DFT results

| Formula | Symmetry | Case | Theory | Remark | Result |
|---|---|---|---|---|---|
| Zr4InSiC2 | P-6m2 | C_i[0], 32-atom cell, chemical potentials of the pure elements | rev-vdW-DF2 | doubtful: it includes the strain energy of another functional's geometry | E_f 0.53 eV |
| ThTl2Au2Te4 | C2/m | - | DFT-HSE06 | - | calculated largest energy gap near the Fermi level 0.985 eV; calculated energy gap between occupied and unoccupied states 0.985 eV |